First-principles data

crystal; symmetry; system; theory; remark; substitution energy [eV]
tetragonal tin monoxide; -; substitutional germanium impurity at the tin site, 1 in 16; MACE-MPA-0 (machine-learned potential); doubtful: it includes the strain energy of another functional's geometry; 0.59
alpha-arsenic selenide; -; substitutional iodine impurity at the selenium site (site 2 of 3), 1 in 24; r2SCAN+rVV10; doubtful: it includes the strain energy of another functional's geometry; 0.49
iron cobalt germanide Fe₄CoGe₂; #166; substitutional gold impurity at the iron site (next to 3 Co, 7 Fe and 4 Ge), 1 in 16; PBEsol; -; 1.44
Cs2AgNbSe4; C2/c; I substituting for Se, 1 in 16; r²SCAN; -; 0.91